Simulation summary

According to rMS-RPBEl, CdZn₂Se₂Te (P3m1) (remark: doubtful: the gap is so narrow that the bands may be crossed or inverted) has a calculated min. direct gap of 0.117 eV.
At the r2SCAN meta-GGA level, MgGa₂ (P6/mmm) shows a N(E) within ~0.2 eV of EF of 0.284 states/eV per atom and a mean Fermi speed of 13.71 10⁵ m/s.